DFT results

Fe7RhNi2 [No. 156] by DFT (r2SCAN) → magnetic moment 2.05 μ_B/atom
Nb2Co4Pt3 [No. 164] by DFT (PBEsol) → magnetic moment 0.43 μ_B/atom
UPd2Al3 [No. 191] by HISS (remark: not the ground state) → magnetic moment 0.47 μ_B/atom
Mn3Ge [No. 194], external pressure of 16 GPa by SOGGA → magnetic moment 0.97 μ_B/atom [lab value: Mn3Ge (D0_22, I4/mmm) at ambient pressure: saturation moment per atom 0.23 μB (298 K, composition Mn3.4Ge)]
Co2Ag2Ru3 [No. 8] by HSEsol (remark: doubtful: it relaxed to a cell whose proportions differ from the given one's by over 8%) → magnetic moment 1.23 μ_B/atom
YFe4Cu3O12 [No. 204], parallel spin configuration by AM05 → magnetic moment 0.44 μ_B/atom
Mn3HgS2Se2 [No. 160] by DFT (PBEsol) → magnetic moment 1.85 μ_B/atom
Co2Ag3Cu3 [No. 38] by DFT-LDA → magnetic moment 0.35 μ_B/atom